First-principles data

Within PBE+D3(BJ), a nanosheet of rhombohedral NbSSe in R3m, #160 (1-layer) is found to have a formation energy of -0.9 eV per atom.
the tetragonal SnSi2Ge3(100) surface in I-4m2, #119 (8.2-Å-thick slab passivated with hydrogen) was studied in PBE, where its ionization energy equals 4.4 eV.
Neutral carbon at an interstitial site (C_i) in rutile-type vanadium(II) fluoride (V-rich case, periodic cell with 24 atoms) was studied in PBE, where its formation energy E_f equals 2.4 eV.
TiWSi4 in F222 was studied in PET-OMat-S (machine-learned potential), where its V/N equals 14 Å^3/atom.
Within PBEsol, neutral hydrogen at an interstitial site (H_i) in AlB2-type manganese diboride in P6/mmm, #191 (Mn-rich case, periodic cell with 24 atoms) is found to have a formation energy E_f of 2.0 eV.
Within HSE06, the wurtzite mercury sulfide(11-20) surface (t_film = 4.2 Å) is found to have a CBM depth below vacuum of 3.8 eV.
trigonal AlTlPAs in P3m1, #156 was studied in HSE06, where its theoretical max. energy gap near E_F equals 0.584 eV and its theoretical gap between the highest occupied and lowest unoccupied levels equals 0.584 eV.
Within PBE, the (11-20) facet of rhombohedral GeC (germanium carbide) in R-3m, #166 (t_film = 13.0 Å) is found to have a work function of 4.4 eV.